## InGaZnO4 in the amorphous state, In atom (bonded to 5 O at 2.11 to 2.30 Å), defect-free, quenched sample 7
LAK on r²SCAN geometries results
remark: such values missed their lab check, which had only other elements; a learned potential made the glass
quadrupole coupling C_Q of ¹¹⁵In: -133 MHz